Simulation summary

| compound | space group | case | functional | remark | result | lab value |
|---|---|---|---|---|---|---|
| Pb6SnSe2Te5 | I4mm | As substituting for Te (site 1 of 5), 4% As | HSE06 | doubtful: the cells may differ in a second way, such as a distortion that only some of them made, so their differences needn't come from the stated change | calculated largest spacing between adjacent energy levels near the Fermi level 0.822 eV | - |
| wadsleyite (Mg2SiO4) | Imma | Mn substituting for Si, 1 in 8 | HSE06 | - | calculated largest spacing between adjacent energy levels near the Fermi level 2.867 eV; calculated gap between the highest occupied and lowest unoccupied levels 2.867 eV; total spin magnetic moment of the cell 3 Bohr magnetons; largest atomic spin magnetic moment 2.519 Bohr magnetons | undoped Mg2SiO4 (forsterite, Pnma): band gap = 8.4 eV (single crystal) |
| In2Ga3Al3N8 | R3m | As substituting for N (site 1 of 8), 3.12% As | HSE06 | - | calculated largest spacing between adjacent energy levels near the Fermi level 0.955 eV; calculated gap between the highest occupied and lowest unoccupied levels 0.955 eV | - |
| tetragonal perovskite KNbO3 | - | - | HSE06 | - | calculated largest spacing between adjacent energy levels near the Fermi level 2.901 eV; calculated gap between the highest occupied and lowest unoccupied levels 2.901 eV | - |